Simulation summary

The (011) surface of ScTi2N3 in Immm (ending in half a plane of Sc over N) was studied in r²SCAN, where its shift of the outer Sc atoms toward the vacuum, relative to the slab midplane equals -0.07 Å.

Within r2SCAN+rVV10, the (100) surface plane of tetragonal BaLaO in P4/nmm, #129 (outermost layer BaLaO, subsurface BaLaO) is found to have a shift of the outer Ba atoms toward the vacuum, relative to the slab midplane of 0.03 Å, a shift of the outer La atoms toward the vacuum, relative to the slab midplane of -0.16 Å and a shift of the outer O atoms toward the vacuum, relative to the slab midplane of -0.17 Å.

The (110) surface plane of chalcopyrite cadmium germanium phosphide (outermost layer P, subsurface CdGe) was studied in r²SCAN, where its shift of the outer P atoms toward the vacuum, relative to the slab midplane equals 0.33 Å.

The (101) surface plane of orthorhombic Au2Ca in Imma, #74 (outermost layer 2 Au, subsurface Ca) was studied in r²SCAN, where its shift of the outer Au atoms toward the vacuum, relative to the slab midplane equals -0.03 Å.

The (001) surface plane of monoclinic Ba2C3FLaO9 in P2_1/m, #11 (outermost layer O, subsurface C) was studied in r²SCAN, where its shift of the outer O atoms toward the vacuum, relative to the slab midplane equals -0.35 Å.

The (110) surface of L10 TiGa in P4/mmm (ending in TiGa over TiGa) was studied in r²SCAN, where its shift of the outer Ti atoms toward the vacuum, relative to the slab midplane equals 0.00 Å and its shift of the outer Ga atoms toward the vacuum, relative to the slab midplane equals 0.04 Å.

Within r2SCAN+U, the (001) surface plane of triclinic Cs2N4NiO12 in P-1, #2 (outermost layer CsO, subsurface O) is found to have a shift of the outer Cs atoms toward the vacuum, relative to the slab midplane of -0.16 Å and a shift of the outer O atoms toward the vacuum, relative to the slab midplane of -0.07 Å.

Within r2SCAN+rVV10, the (11-20) surface plane of hexagonal Cl3CsSc in P6_3/mmc, #194 (outermost layer a half layer of Cl, subsurface CsScCl) is found to have a shift of the outer Cl atoms toward the vacuum, relative to the slab midplane of -0.07 Å.

The (010) surface plane of monoclinic MoNb3O8 in Cm, #8 (outermost layer MoNb3O8, subsurface MoNb3O8) was studied in r²SCAN, where its shift of the outer Nb atoms toward the vacuum, relative to the slab midplane equals -0.15 Å and its shift of the outer Mo atoms toward the vacuum, relative to the slab midplane equals -0.09 Å.

Within r²SCAN, the (101) surface plane of tetragonal iron distannide (FeSn2) in I4/mcm, #140 (outermost layer Sn, subsurface Fe) is found to have a shift of the outer Sn atoms toward the vacuum, relative to the slab midplane of -0.03 Å.

Within r²SCAN, the (100) surface plane of cubic Al2Pd in Fm-3m, #225 (outermost layer a half layer of Pd, subsurface 2 Al) is found to have a shift of the outer Pd atoms toward the vacuum, relative to the slab midplane of -0.17 Å.

The (100) surface plane of cubic LaO6Y3 in Ia-3, #206 (outermost layer a half layer of O, subsurface a half layer of Y, Y, 2 O, a half layer of O and 2 O) was studied in r²SCAN, where its shift of the outer O atoms toward the vacuum, relative to the slab midplane equals -0.29 Å.

Within r²SCAN, the (100) surface plane of tetragonal HfNi4P2 in P4_2/mnm, #136 (outermost layer a half layer of Hf, subsurface Ni) is found to have a shift of the outer Hf atoms toward the vacuum, relative to the slab midplane of -0.38 Å.

The (11-1) surface plane of monoclinic Cs3PuO4(OH)2·3H2O in C2/c, #15 (outermost layer H, subsurface 2 Cs) was studied in r²SCAN, where its shift of the outer H atoms toward the vacuum, relative to the slab midplane equals 0.02 Å.

The (100) surface plane of K2NiF4-type MnO4Sr2 (outermost layer MnO4Sr2, subsurface MnO4Sr2) was studied in r2SCAN+U, where its shift of the outer Sr atoms toward the vacuum, relative to the slab midplane equals -0.10 Å and its shift of the outer Mn atoms toward the vacuum, relative to the slab midplane equals 0.14 Å.

Within r2SCAN+rVV10, the (11-1) surface plane of monoclinic As4Ba3Si2 in C2/c, #15 (outermost layer Ba, subsurface As) is found to have a shift of the outer Ba atoms toward the vacuum, relative to the slab midplane of 0.25 Å.

The (010) surface plane of orthorhombic silicon monotelluride (SiTe) in Cmc2_1, #36 (outermost layer Te, subsurface Si) was studied in r2SCAN+rVV10, where its shift of the outer Te atoms toward the vacuum, relative to the slab midplane equals 0.00 Å.

Within r2SCAN+rVV10, the (001) surface of ZrSnF6 in P2/c (ending in F over F and F) is found to have a shift of the outer F atoms toward the vacuum, relative to the slab midplane of 0.36 Å.

Within r²SCAN, the (001) surface plane of orthorhombic perovskite sodium magnesium fluoride (outermost layer 2 F, subsurface F) is found to have a shift of the outer F atoms toward the vacuum, relative to the slab midplane of -0.18 Å.

The (001) surface of ErGa in Cmcm (ending in ErGa over ErGa) was studied in r²SCAN, where its shift of the outer Er atoms toward the vacuum, relative to the slab midplane equals -0.09 Å and its shift of the outer Ga atoms toward the vacuum, relative to the slab midplane equals -0.06 Å.

The (110) surface plane of monoclinic Mn2O8Sn3 in C2/m, #12 (outermost layer O, subsurface O and Mn) was studied in r2SCAN+U, where its shift of the outer O atoms toward the vacuum, relative to the slab midplane equals 0.08 Å.

The (10-10) surface plane of hexagonal AgHoPb in P6_3mc, #186 (outermost layer AgPb, subsurface 2 Ho) was studied in r²SCAN, where its shift of the outer Ag atoms toward the vacuum, relative to the slab midplane equals -0.02 Å and its shift of the outer Pb atoms toward the vacuum, relative to the slab midplane equals 0.16 Å.

The (010) surface plane of orthorhombic tetraindium tritelluride (In4Te3) in Pnnm, #58 (outermost layer Te, subsurface In, In and Te) was studied in r2SCAN+rVV10, where its shift of the outer Te atoms toward the vacuum, relative to the slab midplane equals -0.10 Å.

The (111) surface plane of triclinic Ca13Rh2 in P-1, #2 (outermost layer Ca, subsurface Ca, Ca, Ca, Ca, Ca and Rh) was studied in r²SCAN, where its shift of the outer Ca atoms toward the vacuum, relative to the slab midplane equals -0.13 Å.